L12 Au$_3$Cu was studied in PET-OMAD-S (machine-learned potential), where its formation enthalpy equals -0.03 eV per atom. As measured, Au3Cu (phase not stated) has a formation enthalpy of -16.1 kJ/mol (298 K).
PtPdGa$_2$ in #123 was studied in PET-OMat-S (machine-learned potential), where its formation enthalpy equals -0.52 eV per atom.
Within GGA-PBE, CdPbSi2O7 in C2 (remark: doubtful: it includes the strain energy of another functional's geometry) is found to have a formation enthalpy of -1.87 eV per atom.
KYIrO4 in I4mm was studied in SevenNet-l3i5 (machine-learned potential), where its formation enthalpy equals -1.76 eV per atom.
β-cristobalite SiO$_2$ in #227 was studied in GGA-PBEsol, where its formation enthalpy equals -2.85 eV per atom. Measurements on SiO2 (Fd-3m) find a formation enthalpy of -905.5 kJ/mol (high cristobalite, 298 K).
HfNbC$_2$ in #123 was studied in MACE-MPA-0 (machine-learned potential), where its formation enthalpy equals -0.80 eV per atom.
RuRhAl2 in Fm-3m was studied in GGA-PBEsol, where its formation enthalpy equals -0.91 eV per atom.
Within r²SCAN, Mg3ZnO4 in Cmmm (remark: doubtful: it includes the strain energy of another functional's geometry) is found to have a formation enthalpy of -2.67 eV per atom.